According to r2SCAN+rVV10 on rev-vdW-DF2 geometries, an ordered monolayer of the carboxylic acid C7HF5O2 (R-COOH → RCOO* + H*, R = pentafluorophenyl, H* on a surface anion) on clean rutile TiO2 (110) surface (remark: not checked against measurements; sensitive to the slab's thickness; a small difference, which magnifies errors) has a differential reaction energy per molecule from 2.09 to 2.61 molecules/nm² (negative = favorable) of -2.0 eV and a differential reaction energy per molecule from 2.61 to 3.49 molecules/nm² (negative = favorable) of -2.0 eV.